Within DFT (LDA), HfW3C2N2 (C2/m) (remark: doubtful: it includes the strain energy of another functional's geometry) is found to have an E$_f$ of -0.7 eV atom⁻¹.